Computed values

crystal	space group	method	stiffness matrix element C$_{46}$ [GPa]
monoclinic C$_{12}$H$_6$Br$_4$	C2/c	r²SCAN+rVV10	1.2